Computed values

According to harmonic transition-state theory on optB88-vdW//rev-vdW-DF2, the reaction Ru(cyclo[CCHCHCHCH])(Cp)* → Ru(Cp)* + cyclo[CCHCHCHCH]* on Ru(0001) (remark: the same calculation in rev-vdW-DF2 missed its lab check on barriers) has a log10 of the forward rate coefficient in s⁻¹ at 200 °C of 5.1, a log10 of the forward rate coefficient in s⁻¹ at 300 °C of 6.5, a log10 of the forward rate coefficient in s⁻¹ at 400 °C of 7.5 and a log10 kb (s⁻¹ per site, unit coverages) at 300 °C of 9.4.